compound, space group, system, functional, remark, electron effective mass m* [m₀], lab value
ordered ZnS₀.₅Se₀.₅, "R3m, no. 160", -, PBE+D3, -, 0.14, -
AlGa₄InP₆, "P3m1, no. 156", -, PBE, -, 0.19, -
α-MgCl2, R-3m, -, LDA, -, 0.36, -
ZnMg₂O₃, "P-6m2, no. 187", "(0001) biaxial strain, ε = -0.5%", r2SCAN, -, 0.33, -
Cd2Zn2SSe3, Pm, -, r2SCAN, -, 0.12, -
CSi₂O₆, "C222, no. 21", -, PBEsol, -, 0.55, -
Zn₂CaN₂, "P-3m1, no. 164", lattice parameters set to SrZn₂N₂ values, r2SCAN, -, 0.11, -
K2NaGaP2, Ibam, "+3% uniaxial strain along [010], other dimensions held", PBE, -, 0.17, -
AlGa₅P₅As, "Cm, no. 8", -, LDA, doubtful, 0.24, -
glaserite NaK₃S₂O₈, -, -, PBE, -, 0.52, -
ScBN₂, "P3m1, no. 156", -, rev-vdW-DF2, -, 1.00, -
PbZnO₂, "P4mm, no. 99", -2% [100] uniaxial strain, rev-vdW-DF2, -, 0.65, -
Pb4S2SeTe, -, sheet, PBE, -, 0.22, -
CdPb₃Se₄, "C2/m, no. 12", -, PBE, doubtful, 0.20, -
Ti₂ZrBa₃O₉, "Cmm2, no. 35", "(100) biaxial strain, ε = -0.8%", PBEsol, -, 0.60, -
In₂GeSiO₇, "Cm, no. 8", "(001) plane strained biaxially by -2.25%, remaining dimensions unchanged", PBEsol, -, 0.31, -
PbCP₂H₅I₃, "Amm2, no. 38", -, PBE, -, 0.29, -
Cd6S5Se, P3m1, +1.6% biaxial strain in the (10-10) plane, GLLB-SC, -, 0.16, -
ordered AlP₀.₅As₀.₅, "R3m, no. 160", -, r2SCAN, -, 0.32, -
SiO₂, "P6₂22, no. 180", "(10-10) biaxial strain, ε = -1%", SCAN, -, 0.53, "SiO2 (amorphous): electron mass 0.5 m_e (film, tunnelling effective mass, thermally grown thin oxide, Fowler-Nordheim tunnelling)"
SnSi₂Ge₃, "Cc, no. 9", "(001) biaxial strain, ε = +0.75%", r2SCAN+rVV10, doubtful, 0.13, -
Sn₃Sr₂BaO₉, "P4/mmm, no. 123", "(001) biaxial strain, ε = -1.6%", PBEsol, -, 0.20, -
PdFeAs₂Se₂, "P2₁, no. 4", at 7.5 GPa, PBEsol, -, 1.03, -
Al₃YO₆, "C2/m, no. 12", "(001) plane strained biaxially by -3.6%, remaining dimensions unchanged", vdW-DF-cx, -, 0.44, -